DFT results

Within vdW-DF3-opt1, Co5RuAl6 [Cmmm] (constrained to the Rh5RuAl6 lattice) is found to have a density of states within about 0.4 eV of the Fermi level of 0.477 states/eV per atom.

Pd2Co8Ni [C2/m] was studied in DFT-r2SCAN, where its density of states within about 0.4 eV of the Fermi level equals 0.815 states/eV per atom, its spin polarisation near the Fermi level equals -68.22 % and its largest spin moment on one atom equals 2.061 μB.

Within OFR2, ReSnTeS2Se [Cm] (under biaxial strain of +3% in the (010) plane) is found to have a density of states within about 0.4 eV of the Fermi level of 0.410 states/eV per atom.

Sc3Zn4Si4 [Immm] (-2.4% uniaxial deformation along [010]) was studied in DFT-PBEsol, where its density of states within about 0.4 eV of the Fermi level equals 0.434 states/eV per atom, its energy relative to the unstrained cell equals 4.199 meV/atom and its uniaxial stress, positive in tension equals -3.295 GPa.

LuPdAl [Pnma] was studied in PBEsol+U, where its density of states within about 0.4 eV of the Fermi level equals 0.478 states/eV per atom.

Within DFT-HSE06, AlBNAs [P3m1] is found to have a density of states within about 0.4 eV of the Fermi level of 0.127 states/eV per atom.

Within DFT (LDA), CrZn3Se4 [P-43m] (in the ferromagnetic phase) is found to have a density of states within about 0.4 eV of the Fermi level of 0.486 states/eV per atom, a spin polarisation near the Fermi level of 99.91 % and a largest spin moment on one atom of 3.135 μB.

Within DFT-PBEsol, SrCaFeGeO6 [P4/nmm] is found to have a density of states within about 0.4 eV of the Fermi level of 0.231 states/eV per atom and an energy relative to the F-43m order of -30.44 meV/atom.

NbO2 [P21/c] was studied in DFT-PBEsol, where its density of states within about 0.4 eV of the Fermi level equals 0.168 states/eV per atom.

Ta6FeC3S6 [C2/m] was studied in DFT-HSE06 (remark: doubtful: a missing or small moment may come from starting with too little spin, or none), where its density of states within about 0.4 eV of the Fermi level equals 0.183 states/eV per atom.

Within DFT (LDA), Rh3Cu2Ag2 [Amm2] is found to have a density of states within about 0.4 eV of the Fermi level of 0.985 states/eV per atom and a largest spin moment on one atom of 0.001 μB.

Within rMS-RPBEl, Mn4SnSe8 [R-3m] (in the ferromagnetic phase) is found to have a density of states within about 0.4 eV of the Fermi level of 0.346 states/eV per atom, a spin polarisation near the Fermi level of 88.21 % and a largest spin moment on one atom of 4.061 μB.

Within r2SCAN+D3(BJ), TaW3Se8 [Imm2] (+1% uniaxial deformation along [100]) is found to have a density of states within about 0.4 eV of the Fermi level of 0.251 states/eV per atom, an energy relative to the unstrained cell of 1.078 meV/atom and a uniaxial stress, positive in tension of 1.757 GPa.

Within DFT-PBEsol, Sn6AlGa2N3 [C2/m] is found to have a density of states within about 0.4 eV of the Fermi level of 0.337 states/eV per atom.

Within DFT-PBEsol, IrTl2PO8 [Cmmm] is found to have a density of states within about 0.4 eV of the Fermi level of 0.270 states/eV per atom, a spin polarisation near the Fermi level of 22.99 % and a largest spin moment on one atom of 0.633 μB.

Within v2-sregTM, Hg5Al2 [C2/c] is found to have a density of states within about 0.4 eV of the Fermi level of 0.356 states/eV per atom.